Computed values

- fluorinated (10-10)-oriented wurtzite ZnO, fluorine areal density 11.9×10¹⁴ cm⁻², top Zn atom (originally bonded to 4 F and 1 O) carrying 2 py (py = pyridine), 1.34 nm² slab cell: r2SCAN+rVV10 (remark: the surface is metastable, as it has a lower form) Bader partial charge on the zinc atom 1.36 e, summed ligand Bader charge 0.34 e, outward shift of the Zn atom 1.33 Å, smallest bond length linking the zinc atom to the surface 1.99 Å, residual coordination number of the Zn atom to the surface 3
- δ-ZnCl2(100), top Zn atom (originally bonded to 4 Cl), 1.82 nm² cell: r2SCAN+rVV10 Bader partial charge on the zinc atom 1.19 e, smallest bond length linking the zinc atom to the surface 2.27 Å